{"compound": "SnGeS2Se2", "space_group": "Cm", "method": "SevenNet-0+D3(BJ) (machine-learned potential)", "frequency of the lowest Γ-point optical mode (negative values denote imaginary frequencies) [1/cm]": 56.53}
{"compound": "Ir4Rh5Ni", "space_group": "P4/mmm", "method": "PBEsol", "frequency of the lowest Γ-point optical mode (negative values denote imaginary frequencies) [1/cm]": 58.44}
{"compound": "Nb4Ru", "space_group": "C2/m", "method": "MACE-MPA-0 (machine-learned potential)", "frequency of the lowest Γ-point optical mode (negative values denote imaginary frequencies) [1/cm]": 132.0}
{"compound": "Sc4RuPd3", "space_group": "P4/mmm", "method": "SevenNet-0 (machine-learned potential)", "frequency of the lowest Γ-point optical mode (negative values denote imaginary frequencies) [1/cm]": 33.57}
{"compound": "Ti3AsSe3", "space_group": "P63/m", "method": "PBEsol", "frequency of the lowest Γ-point optical mode (negative values denote imaginary frequencies) [1/cm]": 83.14}
{"compound": "Ag2Te2S", "space_group": "C2/m", "method": "PET-OMAD-S (machine-learned potential)", "frequency of the lowest Γ-point optical mode (negative values denote imaginary frequencies) [1/cm]": 26.26}
{"compound": "Pd3V2S8", "space_group": "P-3m1", "method": "rVV10", "frequency of the lowest Γ-point optical mode (negative values denote imaginary frequencies) [1/cm]": 73.52}
{"compound": "Nb2ZnAl3", "space_group": "P6_3/mmc", "method": "PET-MAD-S 1.6 (machine-learned potential)", "frequency of the lowest Γ-point optical mode (negative values denote imaginary frequencies) [1/cm]": 101.7}
{"compound": "V4MnAl", "space_group": "P4/mmm", "method": "PBEsol", "frequency of the lowest Γ-point optical mode (negative values denote imaginary frequencies) [1/cm]": 108.9}
{"compound": "In2SSeTe", "space_group": "Cm", "method": "rVV10", "frequency of the lowest Γ-point optical mode (negative values denote imaginary frequencies) [1/cm]": -26.72}
{"compound": "CoCu3In6", "space_group": "P3m1", "method": "MACE-MPA-0 (machine-learned potential)", "frequency of the lowest Γ-point optical mode (negative values denote imaginary frequencies) [1/cm]": 44.77}
{"compound": "Co2Pt4Ni3", "space_group": "C2/m", "method": "PBEsol", "frequency of the lowest Γ-point optical mode (negative values denote imaginary frequencies) [1/cm]": 65.40}
{"compound": "Sc5Pd4Au", "space_group": "P4/mmm", "method": "PET-OMat-S (machine-learned potential)", "frequency of the lowest Γ-point optical mode (negative values denote imaginary frequencies) [1/cm]": 41.31}
{"compound": "VCrMnSi", "space_group": "F-43m", "method": "PET-OMat-S (machine-learned potential)", "frequency of the lowest Γ-point optical mode (negative values denote imaginary frequencies) [1/cm]": 254.4}
{"compound": "Zr2Ta3Ir", "space_group": "P6_3/mmc", "method": "PBEsol", "frequency of the lowest Γ-point optical mode (negative values denote imaginary frequencies) [1/cm]": 84.62}
{"compound": "Hf2TiN2", "space_group": "C2/m", "method": "PBEsol", "frequency of the lowest Γ-point optical mode (negative values denote imaginary frequencies) [1/cm]": 123.2}
{"compound": "Ti4BiN2S", "space_group": "P-6m2", "method": "PET-OMAD-S (machine-learned potential)", "frequency of the lowest Γ-point optical mode (negative values denote imaginary frequencies) [1/cm]": 66.52}
{"compound": "Ag2GeTe3", "space_group": "Cc", "method": "SevenNet-0 (machine-learned potential)", "frequency of the lowest Γ-point optical mode (negative values denote imaginary frequencies) [1/cm]": 15.05}
{"compound": "Ag3Cu2", "space_group": "R-3m", "method": "PET-OMat-S (machine-learned potential)", "frequency of the lowest Γ-point optical mode (negative values denote imaginary frequencies) [1/cm]": 46.44}
{"compound": "Y2SnC", "space_group": "R-3m", "method": "PET-OMat-S (machine-learned potential)", "frequency of the lowest Γ-point optical mode (negative values denote imaginary frequencies) [1/cm]": 66.12}
{"compound": "Co4PdNi", "space_group": "P-6m2", "method": "EAM (force field)", "frequency of the lowest Γ-point optical mode (negative values denote imaginary frequencies) [1/cm]": 56.96}
{"compound": "Y4PdZn2Al", "space_group": "R-3m", "method": "PBEsol", "frequency of the lowest Γ-point optical mode (negative values denote imaginary frequencies) [1/cm]": 66.54}
{"compound": "Ba2Zn2Al", "space_group": "C2/m", "method": "PBEsol", "frequency of the lowest Γ-point optical mode (negative values denote imaginary frequencies) [1/cm]": 39.12}
{"compound": "GaTeSiAs", "space_group": "P3m1", "method": "SevenNet-0+D3(BJ) (machine-learned potential)", "remark": "doubtful: it relaxed to a cell whose proportions differ from the given one's by over 8%", "frequency of the lowest Γ-point optical mode (negative values denote imaginary frequencies) [1/cm]": 42.23}
{"compound": "Rb2Co2NiS4", "space_group": "Fmmm", "method": "SevenNet-l3i5 (machine-learned potential)", "remark": "doubtful: it relaxed to a cell whose proportions differ from the given one's by over 8%", "frequency of the lowest Γ-point optical mode (negative values denote imaginary frequencies) [1/cm]": 61.79}
{"compound": "Rb2PdI6", "space_group": "I4/m", "method": "PBEsol", "remark": "doubtful: it relaxed to a cell whose proportions differ from the given one's by over 8%", "frequency of the lowest Γ-point optical mode (negative values denote imaginary frequencies) [1/cm]": 34.01}
{"compound": "BaRhIrSn2", "space_group": "P4/nmm", "method": "SevenNet-0 (machine-learned potential)", "frequency of the lowest Γ-point optical mode (negative values denote imaginary frequencies) [1/cm]": 24.67}
{"compound": "TiNbSe", "space_group": "P4/nmm", "method": "rVV10", "frequency of the lowest Γ-point optical mode (negative values denote imaginary frequencies) [1/cm]": 59.38}
{"compound": "TiTa2Ge6", "space_group": "C222", "method": "PBEsol", "frequency of the lowest Γ-point optical mode (negative values denote imaginary frequencies) [1/cm]": 84.53}
{"compound": "NiAgIn2", "space_group": "Imm2", "method": "PBEsol", "frequency of the lowest Γ-point optical mode (negative values denote imaginary frequencies) [1/cm]": 70.02}
{"compound": "Sc5SeS5", "space_group": "C2/m", "method": "PET-OMAD-S (machine-learned potential)", "frequency of the lowest Γ-point optical mode (negative values denote imaginary frequencies) [1/cm]": 99.57}
{"compound": "NaRuPb2O6", "space_group": "P2_1/c", "method": "PBEsol", "remark": "doubtful", "frequency of the lowest Γ-point optical mode (negative values denote imaginary frequencies) [1/cm]": 46.33}